| formula | symmetry | theory | result |
|---|---|---|---|
| Zr2Pd3Ag | P4mm | r²SCAN | avg. Bader vol. (Zr) 13.4 Å3; avg. Bader vol. (Pd) 19.8 Å3; avg. Bader vol. (Ag) 19.3 Å3 |
| NiIr3Ge4 | Pm | r²SCAN | Drude plasma frequency 3.70 eV; rms electron group velocity at EF 5.18 ×10⁵ m/s; ρ·λ 20.3 ×10⁻¹⁶ Ω m²; plasma frequency along the direction where it is lowest 1.97 eV; largest principal value of ωp 5.42 eV; product of resistivity and electron mean free path along the most favourable axis 10.3 ×10⁻¹⁶ Ω m² |